Calculated properties

Formula & System & Functional & Remark & Result \\
\hline
α-cristobalite SiO2(101) with 2.4 OSiMe3 and 2.4 OH per nm² & O atom (in C2HF3O2; bonded to C, and to Si of the surface) of reacted CF3COOH (turned into C3H4F3O2 (with CH3 from the slab, on Si)), coverage 0.61 per nm² & PBEsol ΔSCF on r²SCAN+rVV10 geometries & not checked against measurements; one of several forms of this termination; other products may be lower & O 1s binding energy shift relative to O bonded to C in gas-phase CF$_{3}$COOH -2.35 eV \\
the fcc Cu(111) / 1 atomic plane of hcp Ru(0001) / fcc Cu(111) junction & listed from the bottom up, matched at 13:12:13 surface cells, strained by up to 1.8%, each crystal's close-packed rows turned from the last one's by 16° then 16°, the two leads aligned & r²SCAN & an idealized interface; a layer is distorted or partly rebuilt; a lower structure may exist & lower copper net Bader charge per unit area 0.7 e/nm²; net Bader charge of the Ru normalized to interface area -1.4 e/nm²; Q$_{Bader}$/A of the upper Cu 0.7 e/nm² \\